DFT results

LMBJ gives Li2YScS4 in P2/m, no. 10 (remark: doubtful) a m_e* of 0.63 m_e.
r2SCAN predicts that ordered Mg0.2Cd0.8S0.8Se0.2 in Imm2, no. 44 has a m_e* of 0.17 m_e.
PBEsol predicts that BaBi2Al2O7 in R32, no. 155 has a m_e* of 0.86 m_e.
LAK predicts that ordered Ge1.5Si1.5N4 in R3, no. 146 has a m_e* of 0.36 m_e.
r²SCAN+D3(BJ) predicts that W2MoSe6 in P-6m2, no. 187 (+1.5% (0001) biaxial strain) has a m_e* of 0.70 m_e.
optB88-vdW predicts that carbon dioxide in P42/mnm, no. 136 has a m_e* of 0.74 m_e.
GLLB-SC predicts that GeClBr in C2/m, no. 12 has a m_e* of 0.53 m_e.
PBEsol gives scandium dioxide in C2/m, no. 12 (-1.2% (001) biaxial strain) a m_e* of 1.49 m_e.
v2-sregTM gives Sr4PBiS in I4mm, no. 107 a m_e* of 0.13 m_e.
mBJ predicts that Lu2Pt2O7 in Fd-3m (-1.2% biaxial strain in the (111) plane) has a m_e* of 1.30 m_e.
PBEsol+D3 gives cubic CaSiO3 perovskite in Pm-3m (-1.5% uniaxial strain along [001]) a m_e* of 0.52 m_e.
AK13 gives BaSrCa2Bi2O in I4mm, no. 107 a m_e* of 0.29 m_e.
vdW-DF-cx gives RbLiWO4 in P31c, no. 159 a m_e* of 0.60 m_e.
HSE06+D3(BJ) gives HfTeSe4 in C2/m, no. 12 (remark: doubtful) a m_e* of 0.14 m_e.
PBEsol predicts that LaLuO3 in Pnma has a m_e* of 1.89 m_e.
PBEsol gives ordered ZnS0.25Se0.75 in Amm2, no. 38 (-1.5% axial strain along [010] at fixed cross-section) a m_e* of 0.11 m_e.